Simulation summary

When the gas-phase reaction ZrCl3(SH) → ZrCl3 + SH is calculated with CCSD(T)//PBE0-D3(BJ) (remark: not checked against measurements), the bond dissociation enthalpy, ΔH_298 is 357.3 kJ mol⁻¹.
We ran DD-r²SCAN on Ni on Si's site in diamond cubic Si (Fd-3m) (net spin 0 μB at charge 0 and 1 μB at charge -1) (remark: the spin is unsure) and found that its acceptor level (0/−) above E_v is 0.60 eV and its acceptor level (0/−) below E_c is 0.55 eV. In the lab, Si (Fd-3m) shows a defect level above the valence band of 0.22 eV (for Ni, acceptor, atomic configuration uncertain, Hall effect or DLTS) and a defect level below the conduction band of 0.41 eV (for Ni, acceptor, substitutional).
We ran DFT-HSE06 on Ir at an interstitial site in zinc blende gallium arsenide (net spin moment: 2 μB for charge +1, 1 μB for charge 0, metastable defect configuration for charge +1) (remark: the spin is unsure) and found that its donor level (+/0) above E_v is 0.39 eV and its donor level (+/0) below E_c is 0.96 eV.
We ran DFT-r2SCAN on a Zn atom (neighbours O at 1.94, 1.96, 1.96 and 2.14 Å; nearest metal Zn at 2.82 Å; 1.97 Å from the defect) at an O vacancy (charge +1; the missing O was bonded to 2 In and 2 Zn; nearest metals Zn at 2.0 Å, In at 2.3 Å, Zn at 2.5 Å, In at 2.9 Å and Zn at 3.3 Å) in amorphous In-Zn oxide (In:Zn = 1:5) (remark: a learned potential made the glass; it may ionize in a larger cell; this form is never the stable one in HSE06) and found that its integrated s spin density within the atom's PAW sphere is 0.011 electrons, its p-electron spin moment of the atom within its PAW sphere is 0.010 electrons and its l = 2 spin population in the atom's PAW augmentation sphere is 0.006 electrons.